Compound & Symmetry & System & Theory & Remark & Result \\
\hline
MoSeTe & P63mc, No. 186 & ultrathin sheet, 2 layers & PBE+D3(BJ) & - & mean distance to the nearest neighbour 2.595 Å; height between the outermost atoms 10.10 Å; mean spacing of the layers 6.604 Å \\
GeHfSn2O8 & P-4m2, No. 115 & - & DFT (PBEsol) & doubtful & hole mass (harmonic mean over directions) 3.810 m_e \\
La2CuAl7 intermetallic & P4mm, No. 99 & - & DFT (r2SCAN) & - & lattice constant a 4.313 Å; lattice constant c 10.94 Å \\
tin fluoride SnF4 & I4/mmm, No. 139 & ultrathin sheet, 2 layers & r2SCAN+D3(BJ) & - & electron affinity 6.8 eV \\